compound, space group, system, method, remark, result
monoclinic hafnium oxide, -, "Rh interstitial defect, net spin 1 μB at charge 0 and 0 μB at charge -1", DFT (r2SCAN), "one charge is never the lowest (negative U); one vibration describes it poorly; such barriers missed their lab check, and real ones can be far lower", "classical e⁻ capture barrier (CCD curve crossing, q_initial = 0) 0.02 eV; non-radiative electron-capture barrier by Marcus theory, starting from charge state 0 0.00 eV"
beta-gallium oxide, C2/m, "N atom occupying an O lattice site, on the O site with 3 Ga neighbours at a mean 1.91 Å, net spin 1 μB at charge +2 and 0 μB at charge +1, in a metastable form at charge +1", DD-r2SCAN, "such barriers missed their lab check, and real ones can be far lower", "classical e⁻ capture barrier (CCD curve crossing, q_initial = +2) 0.21 eV; non-radiative electron-capture barrier by Marcus theory, starting from charge state +2 0.08 eV"
IGZO (InGaZnO4), P2/m, "Hg atom occupying a Ga lattice site, with its cations ordered, net spin 1 μB at charge 0 and 0 μB at charge -1", DD-r2SCAN, "from an extrapolated curve; such barriers missed their lab check, and real ones can be far lower", "classical h⁺ capture barrier (CCD curve crossing, q_initial = -1) 0.28 eV"
α-quartz silica, -, "Ir interstitial defect, net spin 2 μB at charge +1 and 1 μB at charge 0, in a metastable form at charge +1", HISS, "from an extrapolated curve; such barriers missed their lab check, and real ones can be far lower", "classical e⁻ capture barrier (CCD curve crossing, q_initial = +1) 2.00 eV"